Calculated properties

bixbyite-phase In2O3(111) after hydroxylation, with 3.4 OH/nm² in bridging positions, O atom (in C2H6InO3; bonded to 2 O) of the adsorbed product of the step O-InMe2* + O3 → O-InMe(CH2-OOOH)* (earlier: InMe3 binds at O-H and loses Me as CH4), coverage 0.56 per nm² by r2SCAN ΔSCF on r2SCAN+rVV10 geometries (remark: not checked against measurements; the product may have lower forms; less sure, as electrons probably drifted into a level that the hole pulls down) => O 1s binding energy shift referenced to O bonded to 2 O in the free O3 molecule -8.21 eV, final-state relaxation contribution to the O 1s core-level shift, referenced to O bonded to 2 O in the free O3 molecule -3.39 eV
monoclinic HfO2(001) between Ti3AlC(001) electrodes, O atom (bonded to 2 Hf at 2.01 to 2.02 Å and 1 Ti at 2.11 Å; 2.9 Å from the defect's centre; 2.1 Å into the monoclinic HfO2(001) from the electrode's outer plane) at interstitial B (0.6 Å outside the electrode's outer plane) in a stack by PBEsol ΔSCF on r2SCAN geometries (remark: atoms' shifts narrowly missed their lab check; one small model of the interface; the stack's own moments are left out) => O 1s CLS vs. the same atom with the defect absent -0.27 eV, initial-state component of the O 1s CLS vs. the same atom in the defect-free cell -0.31 eV, contribution of final-state screening to the oxygen 1s XPS shift compared with the same atom without the defect 0.04 eV
silicon (100) surface (2×1) whose dimers each carry one hydrogen atom and one NH2 group, with all the groups on the same side of the row, O atom (in O2Ru; bonded to Ru, and to 2 Si of the surface) of reacted RuO4 (split into ORu (on Si) and 3 × O (on Si)), coverage 0.85 per nm² by r2SCAN ΔSCF on r2SCAN+rVV10 geometries (remark: not checked against measurements; other products may be lower) => O 1s binding energy shift relative to O bonded to Ru in gas-phase RuO4 -3.62 eV, initial-state contribution to the O 1s core-level shift relative to O bonded to Ru in gas-phase RuO4 -2.20 eV, final-state relaxation contribution to the O 1s chemical shift from oxygen bonded to ruthenium in the free RuO4 molecule -1.42 eV
amorphous InZnO_x (In/Zn = 1/2), O atom (of a hydroxyl; neighbours Zn at 2.05 Å (which has 5 O), In at 2.17 Å (6 O), Zn at 2.38 Å (5 O); H at 0.966 Å; 0.97 Å from the defect) at interstitial H (charge -1; as a hydroxyl; nearest metals Zn at 2.5 Å, In at 2.8 Å, Zn at 2.9 Å, Zn at 3.1 Å and In at 3.1 Å) by LAK ΔSCF on r2SCAN geometries (remark: a learned potential made the glass; it may ionize in a larger cell; metals trap two of the electrons, and in HSE06 such forms are almost never as stable as charge +1; without the cell's charged background, about 0.2 eV higher per unit of positive charge) => O 1s XPS binding energy shift vs. the mean over O atoms in the defect-free film 1.36 eV
amorphous oxide with a metal composition of In:Ga:Zn = 2:1:1, O atom (neighbours Zn at 1.96 Å (which has 4 O), In at 2.12 Å (6 O), In at 2.22 Å (6 O), In at 2.32 Å (5 O); 2.15 Å from the defect) at an O vacancy (charge 0; the missing O was bonded to 3 In and 1 Zn; nearest metals In at 1.8 Å, Zn at 2.1 Å, In at 2.3 Å, In at 2.3 Å and Ga at 3.3 Å) by HSE06 ΔSCF on r2SCAN geometries (remark: not checked against measurements; a learned potential made the glass) => O 1s XPS binding energy shift vs. the mean over O atoms in the defect-free film -0.46 eV
amorphous GaZnO_x (Ga/Zn = 5/1), O atom (of a hydroxyl; neighbours Ga at 1.85 Å (which has 4 O), Zn at 2.13 Å (5 O); H at 0.981 Å; 0.98 Å from the defect) at interstitial H (charge -1; as a hydroxyl; nearest metals Ga at 2.3 Å, Ga at 2.5 Å, Ga at 2.6 Å, Zn at 2.7 Å and Ga at 2.9 Å) by HSE06 ΔSCF on r2SCAN geometries (remark: a learned potential made the glass; metals trap two of the electrons; without the cell's charged background, about 0.2 eV higher per unit of positive charge) => O 1s XPS binding energy shift vs. the mean over O atoms in the defect-free film 0.71 eV
orthorhombic Hf0.5Zr0.5O2(100) on amorphous SiO2, O atom (bonded to 2 Si at 1.62 to 1.63 Å with an angle of 143°; 5.2 Å from the defect's centre; 4.5 Å into the amorphous SiO2 from the other interface) at an O vacancy (charge 0; 4.6 Å into the amorphous SiO2 from the interface) in a stack by PBEsol ΔSCF on HSE06 geometries (remark: atoms' shifts narrowly missed their lab check; one small model of the interface; the alloy is an ordered stand-in; includes this model's interface dipole) => O 1s core-level shift from the average line within undefected orthorhombic-phase Hf0.5Zr0.5O2 1.68 eV, initial-state part of the O 1s shift relative to the mean line inside the orthorhombic Hf0.5Zr0.5O2 without the defect 0.08 eV, final-state binding-energy shift ΔE_final of O 1s w.r.t. the interior average of defect-free o-phase Hf0.5Zr0.5O2 1.60 eV
adsorbate-free Co(0001), O atom (in ClMoO2; bonded to Mo, and to Co of the surface) of the adsorbed product of the step MoO2Cl2 → MoO2Cl* + Cl*, coverage 1.19 per nm² by RPBE ΔSCF on r2SCAN+rVV10 geometries (remark: not checked against measurements; the product may have lower forms) => BE(O 1s) + Φ(adsorbate-free surface) − BE(O 1s, O bonded to Mo in MoO2Cl2 gas) -3.40 eV